Compound & System & Method & Remark & log10(k$_{des}$/s⁻¹) at 200 °C & log10(k$_{des}$/s⁻¹) at 300 °C & log10(k$_{des}$/s⁻¹) at 400 °C \\
\hline
HN(CH$_3$)$_2$ on the Al-terminated (100) surface of RuAl & - & detailed balance with unit sticking on optB88-vdW//rev-vdW-DF2 & the same calculation in rev-vdW-DF2 missed its lab check on binding energies & 5.4 & 7.4 & 8.7 \\
SiF4 adsorbed on Si-terminated CoSi2(111) & - & detailed balance with unit sticking on rev-vdW-DF2 & this method missed its lab check on binding energies & 13.2 & 13.4 & 13.4 \\
SiCl$_4$/IrSi(011), Si-terminated, axes b < a < c & - & detailed balance with unit sticking on r²SCAN+rVV10//rev-vdW-DF2 & the same calculation in rev-vdW-DF2 missed its lab check on binding energies & 10.7 & 11.5 & 12.0 \\
Hacac adsorbed on Ni/Si-terminated NiSi(111) & Hacac: acetylacetone (enol) & detailed balance with unit sticking on rev-vdW-DF2 & this method missed its lab check on binding energies & 2.2 & 5.2 & 7.4 \\
Al/Sc-terminated Al$_3$Sc(111) with adsorbed AlH$_2$Br & - & detailed balance with unit sticking on r²SCAN+rVV10//rev-vdW-DF2 & the same calculation in rev-vdW-DF2 missed its lab check on binding energies; some starts fell apart, so it may be short-lived & -3.2 & 0.2 & 2.6 \\
BHF$_2$/Mo(111) & - & detailed balance with unit sticking on optB88-vdW//rev-vdW-DF2 & the same calculation in rev-vdW-DF2 missed its lab check on binding energies & 4.2 & 6.4 & 7.9 \\
Si/Ti-terminated Ti$_5$Si$_3$(0001) with adsorbed CH$_3$NCH$_2$ & - & detailed balance with unit sticking on rev-vdW-DF2 & this method missed its lab check on binding energies; the program warned about an electronic state & -12.1 & -6.9 & -3.2 \\
NHNH/Ir(111) & - & detailed balance with unit sticking on RPBE//rev-vdW-DF2 & the same calculation in rev-vdW-DF2 missed its lab check on binding energies & 4.4 & 6.6 & 8.2 \\
CH$_2$CHCCH/Rh(211) & - & detailed balance with unit sticking on rev-vdW-DF2 & this method missed its lab check on binding energies & -22.2 & -14.9 & -9.9 \\
Ru(C6H6)(chd) adsorbed on Ru(10-11) & chd: 1,3-cyclohexadiene & detailed balance with unit sticking on rev-vdW-DF2 & this method missed its lab check on binding energies & -2.5 & 1.1 & 3.5 \\
SiCl$_3$OH surface species on tetragonal MoSi$_2$(110) with Mo and Si in the outermost layer & - & detailed balance with unit sticking on rev-vdW-DF2 & this method missed its lab check on binding energies & -0.8 & 2.2 & 4.3 \\
TiI3 adsorbed on Si-terminated C54-TiSi2(111) & - & detailed balance with unit sticking on r²SCAN+rVV10//rev-vdW-DF2 & the same calculation in rev-vdW-DF2 missed its lab check on binding energies & -11.1 & -6.2 & -2.7 \\